First-principles data

When the oxygen vacancy near the interface between a HfO₂/SiO₂ stack and Si₀.₇₅Ge₀.₂₅(001) strained to the silicon lattice (1.3 Å into the amorphous SiO2 from interface 1, the upper (001) face of Si0.75Ge0.25 against SiO2, at a site bonded to 2 Si) is calculated with HISS (remark: one site in one model; a metastable level in HSE06; not converged with the cell's size; the same calculation in HSE06 missed its lab check), the +2/+1 trap level above the Si₀.₇₅Ge₀.₂₅ valence band edge is 0.23 eV.
When interstitial H near the interface of SiO2 on Si0.75Ge0.25(001) strained to Si (1.0 Å into the amorphous SiO2 from interface 2, bonded to 1 O at charge +1, bonded to 1 Si at charge -1) is calculated with HISS (remark: one site in one model; a metastable level in HSE06; its rebonding leaves an atom further out short of a bond; the same calculation in HSE06 missed its lab check), the +1/0 trap level above the Si₀.₇₅Ge₀.₂₅ valence band edge is 0.78 eV and the 0/-1 trap level above the Si₀.₇₅Ge₀.₂₅ valence band edge is 0.95 eV.
When Fe on Si's site near the interface of pseudomorphic Si0.75Ge0.25 on Si(001) (2.1 Å into the Si0.75Ge0.25 from interface 1, at a site bonded to 4 Si) is calculated with HISS (remark: one site in one model), the 0/-1 trap level above the Si₀.₇₅Ge₀.₂₅ valence band edge is 0.29 eV and the -1/-2 trap level above the Si₀.₇₅Ge₀.₂₅ valence band edge is 0.96 eV.